DFT results

Formula	Case	Functional	Remark	Rice-Wang change in the work of separation per solute atom (negative if embrittling) (solute on the Ti fracture surface) [eV]
S replacing Ru at the coincidence interface between RuAl(110) and Ti(0001)	one impurity atom per 1.26 nm², near-coincidence match of 10:18 surface cells, in-plane rotation 5.3°, misfit accommodated by straining the titanium -2.2% and -4.2%	RPBE	the same calculation in r2SCAN missed its lab check; an idealized interface, with no sites tried inside the Ti; the conductor would break within itself first	-3.22